Cu(P(CH3)3)(acac) adsorbed on Al-terminated θ-CuAl2(001) precovered with 15.9 Al per nm² (1.83 nm² cell, acac: acetylacetonate) was studied in RPBE//rev-vdW-DF2 (remark: the same calculation in rev-vdW-DF2 missed its lab check on clean surfaces; an adsorbed state may be short-lived), where its adsorption energy E_ads (negative = bound) equals -0.75 eV. PH₃ on fluorinated m-ZrO₂(001) (7.5 bridging F/nm²) (intact molecule, surface coverage 0.93 nm^-2) was studied in RPBE-D3//r2SCAN+rVV10 (remark: not checked against measurements), where its adsorption energy (negative if bound) equals -0.64 eV.